Computed values

- Ti6Rh5Pd (space group Immm): r2SCAN nearest neighbours (Ti–Rh) 2.67 Å, nearest neighbours (Ti–Pd) 2.73 Å
- LaRh2GeSi (space group I4mm): r2SCAN nearest neighbours (Rh–Si) 2.38 Å, nearest neighbours (Rh–Ge) 2.49 Å, nearest neighbours (La–Ge) 3.22 Å
- K2Sb2Se5 (space group P-1): r²SCAN+rVV10 nearest neighbours (Se–Se) 2.43 Å, nearest neighbours (Sb–Se) 2.59 Å, nearest neighbours (K–Se) 3.33 Å
- Li2NiGaO4 (space group P2/m): r²SCAN+U nearest neighbours (Ni–O) 1.91 Å, nearest neighbours (Ga–O) 1.96 Å, nearest neighbours (Li–O) 2.08 Å
- Na2MnP5O15 (space group P21/m): r²SCAN+U nearest neighbours (P–O) 1.47 Å, nearest neighbours (Mn–O) 1.92 Å, nearest neighbours (Na–O) 2.37 Å
- Y4ScAs5 (space group I4/m): r2SCAN nearest neighbours (Sc–As) 2.81 Å, nearest neighbours (Y–As) 2.87 Å
- ScPd6Si4 (space group P-6m2): r2SCAN nearest neighbours (Pd–Si) 2.37 Å, nearest neighbours (Sc–Si) 2.97 Å
- Mg5TaPt6 (space group Cmmm): r2SCAN nearest neighbours (Mg–Pt) 2.67 Å, nearest neighbours (Ta–Pt) 2.68 Å
- Ca3NiSn3 (space group C2/m): r2SCAN nearest neighbours (Ni–Sn) 2.59 Å, nearest neighbours (Sn–Sn) 2.90 Å, nearest neighbours (Ca–Sn) 3.15 Å
- Sc3Ru2Ir (space group P-3m1): r2SCAN nearest neighbours (Sc–Ru) 2.74 Å, nearest neighbours (Sc–Ir) 2.76 Å
- K2AcRu2O7 (space group I4/mmm): r2SCAN nearest neighbours (Ru–O) 1.82 Å, nearest neighbours (Ac–O) 2.70 Å, nearest neighbours (K–O) 2.72 Å
- Ga2GeBr8 (space group C2/m): r²SCAN+rVV10 nearest neighbours (Ga–Br) 2.29 Å, nearest neighbours (Ge–Br) 2.81 Å
- Co5Pt2 (space group C2/m): r2SCAN nearest neighbours (Co–Co) 2.52 Å, nearest neighbours (Co–Pt) 2.55 Å
- NiCr3P6Te2O24 (space group P1): r²SCAN+U nearest neighbours (P–O) 1.49 Å, nearest neighbours (Cr–O) 1.89 Å, nearest neighbours (Ni–O) 1.90 Å, nearest neighbours (Te–O) 1.97 Å
- C3H5N2NaO4S (space group P21/c): r²SCAN+rVV10 nearest neighbours (O–H) 0.97 Å, nearest neighbours (N–H) 1.03 Å, nearest neighbours (C–H) 1.08 Å, nearest neighbours (C–N) 1.33 Å, nearest neighbours (C–C) 1.38 Å, nearest neighbours (O–S) 1.46 Å
- PbIn2Te2Se2 (space group Cccm): r²SCAN+rVV10 nearest neighbours (In–Se) 2.58 Å, nearest neighbours (In–Te) 2.81 Å, nearest neighbours (Pb–Se) 3.33 Å